First-principles data

r2SCAN+rVV10 predicts that the reaction HfCp(NMe2)3 → Hf(C5H5)(NMe2)2* + NMe2* (HfCp(NMe2)3 = (cyclopentadienyl)tris(dimethylamido)hafnium) at a full inhibitor layer of diethyl sulfide (bound by Et2S → C4H9S* + ½ H2; 2.7 per nm²) on bare Cu(111) surface (supercell area of 1.48 nm²) (remark: the inhibitors move aside, over an unknown barrier) has a Bader charge of the reacting Cu atom at the transition state of 0.20 e, a Bader charge of the reacting Hf atom at the transition state of 2.25 e and a Bader charge of the reacting N atom at the transition state of -1.10 e.
r2SCAN+rVV10 predicts that the reaction Ru(cymene)(chd) → C16H21Ru* + H* (by C-H scission; Ru(cymene)(chd) = (1,3-cyclohexadiene)(p-cymene)ruthenium) on Cu2O(100) model of the Cu native oxide, with 5.6 bridging OH sites per nm² (supercell area of 1.43 nm²) has a Bader charge of the reacting Cu atom at the transition state of 0.52 e, a Bader charge of the reacting O atom at the transition state of -1.17 e, a Bader charge of the reacting C atom at the transition state of -0.46 e and a Bader charge of the reacting H atom at the transition state of 0.44 e.